Task: estimate the r²SCAN+rVV10 result for a freestanding (110)-oriented Hf0.5Zr0.5O2 thin film 8 cation layers thick, cut from the ferroelectric orthorhombic Pca2_1 phase (polar axis along c, alternating Hf and Zr planes, 3 HCl adsorbed per 37 Å² surface cell on each side) (remark: not checked against measurements).
Answer: surface excess stress parallel to the cell edge of length 5.06 Å (positive values indicate tension) -2.61 N/m, surface stress τ transverse to the 5.06 Å unit-cell edge (τ > 0 tensile) -1.76 N/m and shear surface stress along the 5.06 Å cell edge (absolute value) 0.00 N/m

Task: estimate the r²SCAN+rVV10 result for a freestanding (001)-oriented ZrO2 thin film 6 cation layers thick, cut from the ferroelectric orthorhombic Pca2_1 phase (polar axis ∥ c, H2O adsorbed on both sides (2 per side per 27 Å² cell), the positive side losing 1 H⁺ per cell to the negative side) (remark: not checked against measurements).
Answer: surface excess stress parallel to the cell edge of length 5.06 Å (positive values indicate tension) 0.16 N/m, surface stress τ transverse to the 5.06 Å unit-cell edge (τ > 0 tensile) -1.12 N/m and shear surface stress along the 5.06 Å cell edge (absolute value) 1.02 N/m